1. FeRu<sub>3</sub>Ga<sub>12</sub> intermetallic (space group Amm2): HSE06 hybrid DFT average volume per atom 17.0 Å^3/atom
2. Ti3Rh2NiGaAl2 (space group Amm2): GGA-PBEsol calculated band-gap energy 0.00 eV
3. Cs<sub>2</sub>OsO<sub>2</sub>F<sub>4</sub> (space group C2/m), ε = +2.4% along [001], all other strain components zero: DD-r2SCANH calculated band-gap energy 5.69 eV
4. ZrScAg<sub>8</sub> intermetallic (space group P4/m): MACE-MPA-0 (machine-learned potential) lowest optical-branch frequency at the BZ center (negative for an imaginary mode) 81.90 cm⁻¹